SevenNet-0 (machine-learned potential) run on Ti4InSn in P-6m2 finished: bulk modulus = 116 GPa
PBEsol run on Co2Ni3 in C2/m finished: lattice constant a = 7.707 Å, lattice constant b = 3.463 Å, lattice constant c = 5.444 Å, density = 9.396 g/cm³, mean distance to the nearest neighbour = 2.430 Å, β of the conventional cell = 134.4 ° [lab value: Co0.4Ni0.6 (alloy, Fm-3m): density 9 g/cm³ (film, electrodeposited)]
HSE06@PBE run on SnZnSSe in R3m finished: calculated band gap = 1.01 eV
PBEsol run on MnAl3 in P42/mnm, +1.6% biaxial strain in the (001) plane finished: density of states within about 0.4 eV of the Fermi level = 0.385 states/eV per atom, spin polarisation near the Fermi level = 12.33 %, largest spin moment on one atom = 0.980 μB, energy relative to the unstrained cell = 3.557 meV/atom, mean in-plane stress, positive in tension = 2.284 GPa
vdW-DF2 run on Mg2GaSbN4 in Pmc2_1 finished: electron effective mass = 0.17 m_e
r2SCAN run on LaOsSbO6 in P312 finished: lowest optical phonon at the zone centre (negative if imaginary) = 100.4 cm⁻¹
PBEsol run on CoPd2Zn in P4mm, +1.5% biaxial (001) strain at constant perpendicular cell length finished: magnetic moment = 0.45 μB/atom
OFR2 run on Ba3LaZn4 in P4/mmm finished: density of states within about 0.2 eV of the Fermi level = 0.840 states/eV per atom
optB86b-vdW run on Ta2GaC in P6_3/mmc, pressure: 15 GPa finished: density of states within about 0.2 eV of the Fermi level = 0.347 states/eV per atom
PET-OMAD-S (machine-learned potential) run on Cu6Ga2BiSb in P-6m2 finished: formation energy = 0.18 eV/atom
LDA run on VPdAu in Pmmm, +2% uniaxial strain along [001] finished: density of states within about 0.2 eV of the Fermi level = 0.813 states/eV per atom
PBEsol run on TaNbCo4 in P-3m1, P-3m1-ordered, unlike-pair fraction 38% finished: volume = 12.2 Å³/atom
r2SCAN run on InGa4P3Sb2 in Imm2, uniaxial strain ∥ [001]: +1.6%, transverse dimensions constant finished: energy relative to the unstrained cell = 1.937 meV/atom, uniaxial stress, positive in tension = 1.697 GPa
PET-OMat-S (machine-learned potential) run on Ni5In2 in Cccm, (001)-plane biaxial strain: -3% finished: energy relative to the unstrained cell = 16.91 meV/atom, mean in-plane stress, positive in tension = -6.574 GPa
HSE06 run on Nd2InNO3 in I4mm finished: largest spin moment on one atom = 2.846 μB
r2SCAN run on ScNiGa in P-62m, +3% uniaxial strain along [1-100] (remark: doubtful) finished: energy relative to the unstrained cell = 5.138 meV/atom